{"compound": "Zn6Ti13O32", "space_group": "R3", "method": "r2SCANh", "theoretical least direct gap [eV]": 4.52, "density [g/cm³]": 4.34, "energy above competing phases [meV/atom]": 32}
{"compound": "KCuPtS₃", "space_group": "No. 12", "method": "HSE06", "theoretical least direct gap [eV]": 2.12, "theoretical band gap with spin-orbit coupling [eV]": 1.79}
{"compound": "KNaSbAsF10", "space_group": "P1", "method": "HSE06", "theoretical least direct gap [eV]": 5.14, "theoretical band gap with spin-orbit coupling [eV]": 4.96}
{"compound": "AlTaO₄", "space_group": "No. 13", "method": "HSE06", "theoretical least direct gap [eV]": 5.61, "theoretical band gap with spin-orbit coupling [eV]": 5.35, "density [g/cm³]": 7.52, "energy above competing phases [meV/atom]": 21, "lab value": "AlTaO4 (alumotantite, Pbcn): density = 7.47 g/cm³"}
{"compound": "Zn₂AsI", "space_group": "No. 122", "method": "HSE06", "theoretical least direct gap [eV]": 2.30}
{"compound": "double perovskite Pb₂MgTeO₆", "space_group": "No. 148", "method": "HSE06", "theoretical least direct gap [eV]": 4.33, "theoretical band gap with spin-orbit coupling [eV]": 3.93}
{"compound": "Y₄PoTe₅", "space_group": "No. 22", "method": "HSE06", "theoretical least direct gap [eV]": 1.05, "theoretical band gap with spin-orbit coupling [eV]": 0.56}
{"compound": "RbNaNiAs₂", "space_group": "No. 63", "method": "HSE06", "theoretical least direct gap [eV]": 1.59, "theoretical band gap with spin-orbit coupling [eV]": 1.51, "density [g/cm³]": 4.30, "energy above competing phases [meV/atom]": -20}
{"compound": "AuBO₃", "space_group": "No. 11", "method": "r2SCAN+rVV10", "theoretical least direct gap [eV]": 0.52, "theoretical band gap with spin-orbit coupling [eV]": 0.45}
{"compound": "Li₂GaRhTi₂O₈", "space_group": "No. 36", "method": "HSE06", "theoretical least direct gap [eV]": 3.01}
{"compound": "MgZn₂F₆", "space_group": "No. 136", "method": "HSE06", "theoretical least direct gap [eV]": 7.36}
{"compound": "Li3SbSe4", "space_group": "Pmn21", "method": "HSE06", "theoretical least direct gap [eV]": 2.58}
{"compound": "LiGdSi₂N₄", "space_group": "No. 82", "method": "HSE06", "theoretical least direct gap [eV]": 5.17}
{"compound": "NaLiCr₂O₇", "space_group": "No. 63", "method": "HSE06", "theoretical least direct gap [eV]": 3.86}
{"compound": "Bi₃SbTeSe₃S₄", "space_group": "No. 8", "method": "HSE06", "theoretical least direct gap [eV]": 1.18}
{"compound": "CsAlTe₂", "space_group": "No. 122", "method": "HSE06+D3", "theoretical least direct gap [eV]": 3.07, "theoretical band gap with spin-orbit coupling [eV]": 2.92, "density [g/cm³]": 4.69, "energy above competing phases [meV/atom]": 47}